Relaxed structures from a DFT study of the aqueous equilibrium [Au(SO4)(H2O)3]⁺ + SO4²⁻ ⇌ [Au(SO4)2(H2O)2]⁻ + H2O; ligand, in any protonation state: sulfate

They can include metastable forms and fragments. Learned potentials proposed many of the starting structures.

A dissolved species (1 Au, 4 H, 10 O and 2 S atoms, charge -1, singlet), relaxed in B3LYP-D4 in a continuum of water:
17
pbc="F F F"
Au 0.032 0.302 0.054
O 0.588 -1.393 0.935
S 0.243 -1.627 2.476
O 0.837 -2.922 2.744
O -1.202 -1.565 2.618
O 0.921 -0.526 3.202
O -0.831 -0.834 -1.333
S -0.48 -0.59 -2.871
O -0.9 0.804 -3.154
O 0.954 -0.768 -3.027
O -1.303 -1.572 -3.549
O 0.901 1.4 1.546
O -0.537 1.998 -0.941
H 0.969 0.767 2.351
H 0.177 2.665 -0.952
H 0.338 2.153 1.81
H -0.708 1.709 -1.91

A dissolved species (1 Au, 4 H, 10 O and 2 S atoms, charge -1, singlet), relaxed in B3LYP-D4 in a continuum of water:
17
pbc="F F F"
Au 0.361 0.056 1.133
O -2.408 2.034 -1.515
S -1.107 1.513 -1.15
O -1.305 0.796 0.224
O -0.088 2.56 -0.942
O -0.609 0.479 -2.087
O -0.53 -3.906 -0.218
S -0.118 -2.55 -0.436
O -0.35 -1.806 0.904
O 1.213 -2.295 -0.919
O -1.149 -1.942 -1.435
O 1.105 1.945 1.289
O 1.889 -0.723 2.088
H -0.921 -0.986 -1.738
H 0.767 2.408 2.081
H 0.73 2.414 0.472
H 2.518 0.001 2.25

A dissolved species (1 Au, 2 H, 9 O and 2 S atoms, charge -1, singlet), relaxed in B3LYP-D4 in a continuum of water:
14
pbc="F F F"
Au 0.323 0.199 0.355
O 0.51 1.384 2.002
S 0.836 2.709 1.236
O 0.768 2.079 -0.208
O -0.214 3.673 1.41
O 2.171 3.151 1.524
O 0.322 -0.654 -1.455
S -0.93 -1.509 -1.936
O -1.052 -2.614 -0.951
O -2.095 -0.64 -1.918
O -0.53 -1.973 -3.25
O -0.177 -1.592 1.196
H -0.544 -2.175 0.433
H 0.612 -2.038 1.561

A dissolved species (1 Au, 8 O and 2 S atoms, charge -1, singlet), relaxed in B3LYP-D4 in a continuum of water:
11
pbc="F F F"
Au 0 0 0
O -1.377 -1.258 -0.798
S -2.427 -1.171 0.364
O -1.592 -0.177 1.245
O -3.639 -0.549 -0.092
O -2.564 -2.44 1.021
O 1.377 1.258 0.798
S 2.427 1.171 -0.364
O 1.592 0.177 -1.245
O 3.639 0.549 0.092
O 2.564 2.44 -1.021

A dissolved species (1 Au, 2 H, 9 O and 2 S atoms, charge -1, singlet), relaxed in B3LYP-D4 in a continuum of water:
14
pbc="F F F"
Au 0.403 0.002 0.382
O -0.817 1.448 -0.277
S -2.198 1.067 -0.968
O -1.901 0.25 -2.133
O -2.793 2.358 -1.259
O -2.955 0.308 0.06
O 3.464 -1.456 -1.031
S 3.025 -0.561 0.001
O 1.934 -1.236 0.899
O 2.074 0.544 -0.599
O 4.046 0.044 0.808
O -1.143 -0.694 1.517
H -1.136 -1.67 1.565
H -2.004 -0.404 1.034

A dissolved species (1 Au, 2 H, 9 O and 2 S atoms, charge -1, singlet), relaxed in B3LYP-D4 in a continuum of water:
14
pbc="F F F"
Au -0.079 -0.527 0.168
O -0.356 -2.412 -0.5
S 1.088 -2.95 -0.169
O 1.634 -1.615 0.427
O 1.78 -3.293 -1.381
O 1.018 -3.973 0.837
O 0.606 2.551 -1.086
S 0.196 2.584 0.295
O 0.516 1.233 0.977
O 0.733 3.623 1.127
O -1.36 2.683 0.371
O -1.875 0.278 -0.132
H -1.75 1.754 0.104
H -2.149 0.063 -1.041

A dissolved species (1 Au, 2 H, 9 O and 2 S atoms, charge -1, singlet), relaxed in B3LYP-D4 in a continuum of water:
14
pbc="F F F"
Au 0.231 0.454 -0.113
O 1.982 1.412 -0.523
S 2.32 1.81 0.952
O 1.035 1.158 1.592
O 3.502 1.135 1.407
O 2.289 3.236 1.116
O -3.152 -1.938 1.024
S -1.866 -1.81 0.366
O -1.461 -0.298 0.649
O -0.814 -2.66 0.901
O -1.966 -1.921 -1.112
O -0.324 -0.193 -1.967
H -1.039 -0.916 -1.813
H -0.737 0.531 -2.478

A dissolved species with 12 outer waters (1 Au, 28 H, 22 O and 2 S atoms, charge -1, singlet), relaxed in B3LYP-D4 in a continuum of water:
53
pbc="F F F"
Au -0.753 -0.134 -0.094
O -3.929 2.398 -1.515
S -2.561 1.911 -1.648
O -2.511 0.625 -0.779
O -1.547 2.845 -1.17
O -2.27 1.496 -3.048
O -0.061 -2.67 -3.503
S -0.342 -1.371 -2.952
O -0.802 -1.58 -1.506
O 0.702 -0.377 -3.014
O -1.593 -0.854 -3.719
O -0.686 1.224 1.378
O 0.882 -0.956 0.615
H -1.87 0.1 -3.442
H -0.174 0.818 2.145
H -1.658 1.449 1.785
H 1.532 -0.201 0.633
O 1.452 -4.593 -1.967
H 0.933 -4.014 -2.559
H 2.032 -5.096 -2.56
O 0.495 -0.237 3.256
H 0.593 -0.872 2.514
H 1.438 -0.05 3.492
O -4.204 1.894 -5.074
H -3.732 1.711 -5.899
H -3.531 1.765 -4.374
O 2.509 1.211 0.414
H 2.438 1.821 1.164
H 2.029 1.649 -0.338
O 2.741 -2.557 -0.524
H 1.957 -2.022 -0.255
H 2.363 -3.34 -0.982
O 1.174 2.196 -1.743
H 0.266 2.498 -1.533
H 1.039 1.373 -2.248
O 3.854 -2.329 1.995
H 3.569 -3.091 2.52
H 3.477 -2.488 1.095
O -5.042 1.552 0.944
H -5.725 2.178 1.229
H -4.741 1.882 0.07
O 3.218 -0.036 3.439
H 3.655 -0.164 4.294
H 3.448 -0.84 2.912
O -2.824 1.713 2.51
H -3.65 1.602 1.969
H -2.789 0.978 3.172
O -2.163 -0.34 4.19
H -2.244 -0.218 5.148
H -1.198 -0.33 4.009
O 5.048 0.244 -0.113
H 4.161 0.635 0.065
H 5.592 0.991 -0.4

A dissolved species with 12 outer waters (1 Au, 28 H, 22 O and 2 S atoms, charge -1, singlet), relaxed in B3LYP-D4 in a continuum of water:
53
pbc="F F F"
Au -0.295 0.66 -0.151
O -2.863 1.04 -3.115
S -1.471 1.498 -2.911
O -1.364 1.848 -1.389
O -1.222 2.761 -3.615
O -0.489 0.468 -3.209
O -3.551 -2.128 0.377
S -2.775 -1.288 -0.497
O -1.961 -0.344 0.4
O -1.906 -1.931 -1.454
O -3.808 -0.4 -1.243
O 1.338 1.776 -0.482
O 0.716 -0.497 1.096
H -3.415 0.163 -2.017
H 2.189 1.197 -0.369
H 1.349 2.279 -1.375
H 1.675 -0.363 0.904
O -3.236 4.099 -5.068
H -2.759 4.67 -5.688
H -2.532 3.636 -4.569
O 1.414 3.188 -2.639
H 0.547 3.198 -3.1
H 2.038 2.82 -3.284
O 3.624 -1.687 -1.836
H 4.546 -1.851 -2.083
H 3.302 -2.538 -1.44
O -1.245 2.673 2.414
H -0.572 3.077 1.847
H -0.787 1.91 2.835
O -2.034 -1.441 4.037
H -1.877 -2.192 3.419
H -1.282 -0.822 3.893
O 3.199 0.172 0.049
H 4.035 0.487 0.473
H 3.436 -0.495 -0.652
O 0.238 -3.07 0.347
H -0.346 -2.946 -0.423
H 0.443 -2.143 0.637
O -0.035 0.411 3.514
H 0.347 0.054 2.671
H 0.71 0.512 4.125
O 2.609 -3.957 -0.712
H 3.15 -4.282 0.023
H 1.755 -3.673 -0.297
O -1.792 -3.576 2.245
H -1.008 -3.481 1.658
H -2.528 -3.278 1.681
O -4.158 0.036 3.084
H -3.409 -0.504 3.44
H -4.589 0.403 3.869
O 5.505 1.045 1.214
H 5.571 0.794 2.149
H 5.571 2.014 1.218

A dissolved species with 12 outer waters (1 Au, 28 H, 22 O and 2 S atoms, charge -1, singlet), relaxed in B3LYP-D4 in a continuum of water:
53
pbc="F F F"
Au -1.081 0.563 -0.812
O -0.964 -1.224 0.077
S -1.085 -1.444 1.627
O -0.769 -2.855 1.788
O -2.432 -1.081 2.046
O -0.063 -0.558 2.241
O -1.645 -0.497 -2.411
S -0.879 -0.259 -3.773
O -1.179 1.118 -4.187
O 0.551 -0.447 -3.503
O -1.438 -1.268 -4.659
O -0.489 1.629 0.792
O -1.253 2.311 -1.807
H -0.211 0.983 1.497
H -0.351 2.887 -1.703
H -1.279 2.233 1.199
H -1.314 2.08 -2.777
O 3.962 0.779 -0.722
H 3.402 0.31 -0.051
H 4.501 1.418 -0.232
O 0.872 3.569 -1.675
H 1.489 2.874 -2.067
H 1.153 3.684 -0.753
O 2.418 -0.855 0.752
H 1.625 -0.663 1.286
H 2.089 -1.314 -0.059
O 0.133 -4.149 -0.587
H 0.627 -4.947 -0.345
H -0.17 -3.77 0.264
O -2.326 2.96 1.779
H -1.999 3.781 2.179
H -2.613 2.37 2.542
O 2.339 1.66 -2.751
H 1.732 0.926 -2.978
H 2.922 1.318 -2.03
O -0.49 -1.021 6.816
H 0.051 -0.748 7.574
H -1.382 -1.131 7.183
O 4.44 -1.651 -2.159
H 3.521 -1.954 -1.999
H 4.468 -0.786 -1.705
O -2.94 1.201 3.657
H -2.093 1.13 4.164
H -2.914 0.401 3.092
O -0.438 0.802 4.711
H -0.447 0.163 5.459
H -0.214 0.271 3.921
O 1.737 -2.143 -1.579
H 1.23 -1.615 -2.228
H 1.154 -2.89 -1.301
O -4.251 -1.468 -4.98
H -4.429 -1.29 -5.916
H -3.278 -1.39 -4.898

A dissolved species with 12 outer waters (1 Au, 28 H, 22 O and 2 S atoms, charge -1, singlet), relaxed in B3LYP-D4 in a continuum of water:
53
pbc="F F F"
Au -0.683 -0.709 0.578
O -0.077 -2.232 1.788
S -1.017 -1.887 2.986
O -2.026 -2.903 3.137
O -1.636 -0.595 2.373
O -0.255 -1.572 4.167
O -0.651 -3.325 -1.169
S -0.124 -2.274 -2.024
O -1.159 -1.676 -2.883
O 0.39 -1.103 -1.071
O 1.068 -2.646 -2.776
O 1.19 0.939 2.011
O -1.554 0.848 -0.354
H 0.828 1.348 2.82
H -0.962 1.297 -1.074
H 1.386 1.633 1.343
H -1.774 1.599 0.334
O -3.907 -2.98 0.617
H -3.279 -2.883 1.35
H -3.672 -2.284 -0.037
O 3.596 -1.464 -3.082
H 3.63 -1.011 -2.21
H 2.763 -1.975 -3.017
O -2.492 2.13 3.788
H -1.609 1.861 4.142
H -2.756 2.899 4.315
O -3.512 -1.074 -1.425
H -2.772 -1.353 -2.005
H -3.18 -0.244 -1.04
O 2.541 0.3 -4.894
H 2.968 1.164 -4.789
H 2.989 -0.29 -4.234
O 3.021 -0.246 -0.653
H 2.114 -0.552 -0.863
H 3.17 -0.616 0.248
O -2.084 2.757 1.215
H -1.319 3.354 1.212
H -2.234 2.525 2.174
O 1.995 2.332 -0.251
H 2.48 1.492 -0.417
H 1.266 2.308 -0.906
O -0.115 0.584 -4.243
H 0.832 0.418 -4.477
H -0.465 -0.258 -3.883
O 0.016 1.296 4.527
H 0.012 0.323 4.617
H 0.446 1.633 5.327
O -0.158 2.084 -2.08
H -0.605 2.915 -2.304
H -0.114 1.551 -2.933
O 2.901 -1.148 1.99
H 2.287 -0.378 2.095
H 2.303 -1.911 1.945
